Ti-Ta compound Ti₂Ta in No. 139, (100) face | DFT-PBE | work function: 3.5 eV
barium iridium boride (BaIr₃B₂) in No. 191, (101̄0) face | DFT-PBE | work function: 2.6 eV
scandium hafnium nitride (Sc₂Hf₉N₁₂) in No. 166, (0001) face | DFT-r2SCAN | work function: 6.4 eV
Lu5In3 in P63/mcm, (0001) surface, another cut | DFT-PBE | work function: 3.2 eV
CsPd3Te2 in P-3m1, (01-12) surface | r2SCAN+rVV10 | work function: 4.1 eV
Sc-Mo-Ru compound ScMoRu₂ in No. 225, (110) face | r2SCAN+rVV10 | work function: 4.4 eV
ThSbCl in P4/nmm, (001) surface | r2SCAN+D4 | work function: 4.8 eV
platinum silver phosphide (Pt₅AgP) in No. 123, (001) face | r2SCAN+rVV10 | work function: 5.5 eV
hafnium nickel silicide (HfNi₂Si₂) in No. 139, (112) face, spin polarization neglected | DFT-r2SCAN | work function: 4.7 eV
SrYGa2 in Pmmn, (001) surface | DFT-PBE | work function: 2.4 eV
Y-Hf-Pt compound YHfPt₂ in No. 59, (001) face | r2SCAN+rVV10 | work function: 3.2 eV
alpha-polonium, (112̄3) face | r2SCAN+rVV10 | work function: 4.5 eV
Ca-Pd-Ag compound Ca₂Pd₂Ag in No. 71, (011) face | DFT-r2SCAN | work function: 3.0 eV
antiperovskite Ba₃SnO, (110) face | DFT-PBE | work function: 1.6 eV
V-W compound VW in No. 65, (010) face | r2SCAN+rVV10 | work function: 5.0 eV
Ca-Au-Pb compound CaAuPb in No. 62, (210) face | DFT-r2SCAN | work function: 3.4 eV
platinum digermanide (PtGe₂) in No. 58, (101) face | r2SCAN+rVV10 | work function: 4.8 eV
lithium monoboride (LiB) in No. 194, (101̄0) face | DFT-PBE | work function: 2.1 eV
MnAl12 in Im-3, (111) surface | DFT-r2SCAN | work function: 4.3 eV
MoSi2-type Ti2Pd in I4/mmm, (103) surface | r2SCAN+rVV10 | work function: 4.3 eV
LiGaGe in P63mc, (10-10) surface | DFT-PBE | work function: 3.2 eV
barium iridium silicide (BaIr₂Si₂) in No. 139, (001) face | DFT-PBE | work function: 1.4 eV
actinium oxide (AcO) in No. 225, (100) face | DFT-PBE | work function: 2.6 eV
half-Heusler LuAuSn, (100) face | r2SCAN+rVV10 | work function: 3.8 eV